Computed values

Crystal & Case & Theory & Remark & F-Ti ICOHP (avg.), added F attached to 1 Ti [eV] & Average covalent bond order ICOBI between F and Ti for newly added F bonded to 1 Ti \\
\hline
fluorinated anatase TiO$_{2}$ (101) surface bearing 5.2 terminal F/nm² and 5.2 bridging F/nm², after 0.9 O/nm² were each substituted by 2 F & 1.16 nm² cell & r2SCAN+rVV10 & a rebuilt layer, which a real surface needn't reach; from a provisional projection & -6.46 & 1.00 \\